Simulation summary

We ran r2SCAN on HSE06 geometries on a substitutional lithium impurity at the zirconium site in monoclinic ZrO2 (charge -2, spin 1/2, about C1 symmetry, nucleus: Zr with 7 O at 2.03 to 2.25 Å, 2.17 Å from the atom with the most spin) (remark: this charge is never the stable one; the isotropic part is numerically unsure by about 3 MHz; the isotropic part lacks core polarization; in a test radical the isotropic part was over 25% off the all-electron value) and found that its isotropic ⁹¹Zr hyperfine coupling a is 12.3 MHz.